DFT results

crystal	system	method	remark	²H QCC (C_Q) [MHz]	ηQ
melt-quenched amorphous InGaZnO4 (quench rate 270 K/ps)	H atom (neighbours Ga at 1.58 Å (which has 3 O); nearest O at 2.78 and 2.79 Å) at an O vacancy holding one H (charge +1; as H on metal; the missing O was bonded to 2 In and 1 Ga; nearest metals Ga at 1.9 Å, In at 2.1 Å, In at 2.5 Å, Ga at 3.5 Å and In at 3.5 Å)	r²SCAN	such values missed their lab check, which had only other elements; a learned potential made the glass	0.071	0.08